At the one-shot HSE06 on r2SCAN+rVV10 orbitals and geometries level, a free-standing (101) slab of polar orthorhombic (Pca21) HfO2 with 8 cation layers (polar axis along c, 2 O per surface replaced by 2 F each, per 36 Å² cell) (remark: not checked against measurements) shows an energy of the crystal that it was cut from relative to the bulk monoclinic (P21/c) phase of 71.9 meV per cation.
According to PBEsol on r2SCAN+rVV10 geometries, a free-standing (110) slab of polar orthorhombic (Pca21) Hf0.5Zr0.5O2 with 3 cation layers (polar axis along c, alternating Hf and Zr planes, clean surfaces) (remark: not checked against measurements) has an energy of the crystal that it was cut from relative to the bulk monoclinic (P21/c) phase of 55.8 meV per cation.
At the LDA on r2SCAN+rVV10 geometries level, a free-standing (011) film of 8 cation layers cut from polar orthorhombic (Pca21) ZrO2 (polar axis c, with 1 × (O replaced by 2 F) on each face per 38 Å² cell, faces named by its polarization as cut) (remark: not checked against measurements) shows an energy of the crystal that it was cut from relative to the bulk monoclinic (P21/c) phase of 40.1 meV per cation.